Computed values

We ran a fit to the RPA's screening (on r2SCAN's bands) on HgGa4As4S (R3m) and found that its screening parameter is 1.20 Å⁻¹.

We ran a fit to the RPA's screening (on r2SCAN's bands) on ordered ZnTe0.8Se0.2 (P3m1) and found that its screening parameter is 1.18 Å⁻¹.

When Pm2SeO6 (P2_1/c) is calculated with a fit to the RPA's screening (on r2SCAN's bands), the screening parameter is 1.41 Å⁻¹.

When defect chalcopyrite CdGa2S4 (I-4) is calculated with a fit to the RPA's screening (on r2SCAN's bands), the screening parameter is 1.24 Å⁻¹.

When TlO(OH) (Pmn2_1) is calculated with a fit to the RPA's screening (on r2SCAN's bands), the screening parameter is 1.32 Å⁻¹.

When Cu2Al2Se3S (C2) is calculated with a fit to the RPA's screening (on r2SCAN's bands), the screening parameter is 1.24 Å⁻¹.

When InSbS4 (P2/m) is calculated with a fit to the RPA's screening (on r2SCAN's bands), the screening parameter is 1.27 Å⁻¹.

We ran a fit to the RPA's screening (on r2SCAN's bands) on K2Ag2SnSe4 (P2/c) and found that its screening parameter is 1.20 Å⁻¹.

When Cd2SnO4 (Pbam) is calculated with a fit to the RPA's screening (on r2SCAN's bands), the screening parameter is 1.42 Å⁻¹.

We ran a fit to the RPA's screening (on r2SCAN's bands) on Ag2ZnGaF7 (Imma) and found that its screening parameter is 1.44 Å⁻¹.

When B4 MgS is calculated with a fit to the RPA's screening (on r2SCAN's bands), the screening parameter is 1.19 Å⁻¹.

We ran a fit to the RPA's screening (on r2SCAN's bands) on RbCu3S2 (C2/m) and found that its screening parameter is 1.30 Å⁻¹.